crystal, theory, remark, result
"I4/mmm VNi3 (101) contact on P4/nmm NaMgAs (101), coincidence cell 3", r2SCAN+rVV10 with HSE06 band edges, this method failed a lab check: a barrier's change between two metals on one substrate, electron injection barrier 0.444 eV; hole injection barrier 1.31 eV
"Fm-3m TiN (100) contact on Cmcm CaPtO3 (010), coincidence cell 3", r2SCAN+rVV10 with HSE06 band edges, this method failed a lab check: a barrier's change between two metals on one substrate, electron injection barrier 0.840 eV; hole injection barrier 2.27 eV
Ru(0001) on CaTiO3(001) (orthorhombic perovskite structure), r2SCAN+rVV10 with HSE06 band edges, -, electron injection barrier 0.311 eV
"Pm-3m ScPt3 (110) contact on Fd-3m CoCr2O4 (110), coincidence cell 2", r2SCAN+rVV10 with HSE06 band edges, this method failed a lab check: a barrier's change between two metals on one substrate, electron injection barrier 1.98 eV; hole injection barrier 1.87 eV
Eu on an InGaP2 (001) substrate, r2SCAN with HSE06 band edges, this method failed a lab check: a barrier's change between two contacts on one III–V crystal; this method failed a lab check: a barrier's change between two nitrides or other such compounds on Si or Ge, electron injection barrier 0.285 eV; hole injection barrier 1.45 eV
P63/mmc Mg (0001) contact on I4/mmm Ba2HfS4 (001), r2SCAN+rVV10 with HSE06 band edges, this method failed a lab check: a barrier's change between two metals on one substrate, electron injection barrier -0.398 eV; hole injection barrier 2.02 eV
Pm-3m ScAl3 (110) contact on R-3m BaSiF6 (11-20), r2SCAN+rVV10 with HSE06 band edges, this method failed a lab check: a barrier's change between two metals on one substrate, electron injection barrier 2.75 eV; hole injection barrier 7.57 eV
Fm-3m Au (111) contact on Fm-3m RbH (100), r2SCAN+rVV10 with HSE06 band edges, this method failed a lab check: a barrier's change between two metals on one substrate, electron injection barrier 1.97 eV; hole injection barrier 1.93 eV
Au (110)/single-layer TiS3 junction, r2SCAN+rVV10 with HSE06 band edges, "this method failed a lab check: a barrier's change between two contacts, against spectra", electron injection barrier 0.214 eV; hole injection barrier 0.901 eV
BiOCl (001)/Fe (110) interface, r2SCAN+rVV10 with HSE06 band edges, -, electron injection barrier -0.152 eV
Fm-3m PaN (111) contact on Pn-3m SiC2N4 (111), r2SCAN+rVV10 with HSE06 band edges, this method failed a lab check: a barrier's change between two metals on one substrate, electron injection barrier 1.94 eV; hole injection barrier 3.62 eV
Fm-3m Pd (110) contact on P21/m Bi2In4S9 (001), r2SCAN+rVV10 with HSE06 band edges, this method failed a lab check: a barrier's change between two metals on one substrate, electron injection barrier 0.875 eV; hole injection barrier 1.43 eV
Pnma Co2Si(100) on C2/m Ca3V2O8(100), r2SCAN+rVV10 with HSE06 band edges, this method failed a lab check: a barrier's change between two metals on one substrate, electron injection barrier 0.805 eV; hole injection barrier 4.20 eV
β-gallia-type Al2O3 (100)/Sb (0001) interface, r2SCAN+rVV10 with HSE06 band edges, -, electron injection barrier 3.09 eV
Fm-3m Co (111) contact on Pnnm OsSb2 (010), r2SCAN+rVV10 with HSE06 band edges, this method failed a lab check: a barrier's change between two metals on one substrate, electron injection barrier -0.00144 eV; hole injection barrier 0.886 eV
Y2SiO5 (−111)/Cu (001) interface, r2SCAN+rVV10 with HSE06 band edges, -, electron injection barrier 2.67 eV
Pnma PtSi (100) contact on R-3 Te4O9 (0001), r2SCAN+rVV10 with HSE06 band edges, this method failed a lab check: a barrier's change between two metals on one substrate, electron injection barrier 1.21 eV; hole injection barrier 2.41 eV
"Fm-3m Cu (110) contact on P42/mnm TiO2 (110), coincidence cell 2", r2SCAN+rVV10 with HSE06 band edges, this method failed a lab check: a barrier's change between two metals on one substrate, electron injection barrier 0.437 eV; hole injection barrier 2.94 eV
Fm-3m Ca(100) on Im-3 IrP3(100), r2SCAN+rVV10 with HSE06 band edges, this method failed a lab check: a barrier's change between two metals on one substrate, electron injection barrier 1.06 eV; hole injection barrier -0.364 eV
Fm-3m ThN (100) contact on Pnma GeSe (001), r2SCAN+rVV10 with HSE06 band edges, this method failed a lab check: a barrier's change between two metals on one substrate, electron injection barrier 0.317 eV; hole injection barrier 1.01 eV
Fm-3m ScSe (100) contact on Pnma TaVO5 (100), r2SCAN+rVV10 with HSE06 band edges, this method failed a lab check: a barrier's change between two metals on one substrate, electron injection barrier 0.0239 eV; hole injection barrier 3.47 eV
Pnnm CuSe2 (010) contact on F-43m BP (110), r2SCAN+rVV10 with HSE06 band edges, this method failed a lab check: a barrier's change between two metals on one substrate, electron injection barrier 1.08 eV; hole injection barrier 0.871 eV
I4/mmm WSi2 (101) contact on C2/m BaBiO3 (010), r2SCAN+rVV10 with HSE06 band edges, this method failed a lab check: a barrier's change between two metals on one substrate, electron injection barrier -0.104 eV; hole injection barrier 0.692 eV
HfSi on a ZnTe (110) substrate, r2SCAN with HSE06 band edges, this method failed a lab check: a barrier's change between two contacts on one III–V crystal; this method failed a lab check: a barrier's change between two nitrides or other such compounds on Si or Ge, electron injection barrier 0.885 eV; hole injection barrier 1.07 eV
Fm-3m Cu (110) contact on Aea2 Si2CN4 (100), r2SCAN+rVV10 with HSE06 band edges, this method failed a lab check: a barrier's change between two metals on one substrate, electron injection barrier 3.03 eV; hole injection barrier 2.74 eV
monolayer GeSe on Ru(10-10), r2SCAN+rVV10 with HSE06 band edges, "the sheet didn't stay whole; this method failed a lab check: a barrier's change between two contacts, against spectra", electron injection barrier 0.499 eV; hole injection barrier 1.37 eV
Pnnm CuSe2 (101) contact on I-42d CuAlTe2 (110), r2SCAN+rVV10 with HSE06 band edges, this method failed a lab check: a barrier's change between two metals on one substrate, electron injection barrier 1.77 eV; hole injection barrier 0.338 eV
monolayer WSe2 on Pd(100), r2SCAN+rVV10 with HSE06 band edges, "this method failed a lab check: a barrier's change between two contacts, against spectra", electron injection barrier 1.09 eV; hole injection barrier 0.660 eV
Pm-3m HoMg (110) contact on Ia-3 Pr2O3 (110), r2SCAN+rVV10 with HSE06 band edges, this method failed a lab check: a barrier's change between two metals on one substrate; 4f levels left out, electron injection barrier 0.752 eV; hole injection barrier 4.29 eV
Fm-3m Al(100) on P6322 CaTa4O11(10-12), r2SCAN+rVV10 with HSE06 band edges, this method failed a lab check: a barrier's change between two metals on one substrate, electron injection barrier 0.940 eV; hole injection barrier 4.01 eV
Pnma NiSi (001) contact on R-3 SbI3 (01-12), r2SCAN+rVV10 with HSE06 band edges, this method failed a lab check: a barrier's change between two metals on one substrate, electron injection barrier 0.953 eV; hole injection barrier 1.24 eV
Cmcm TiSi2 (010) contact on Cmcm SnSe (111), r2SCAN+rVV10 with HSE06 band edges, this method failed a lab check: a barrier's change between two metals on one substrate, electron injection barrier 0.0535 eV; hole injection barrier 0.436 eV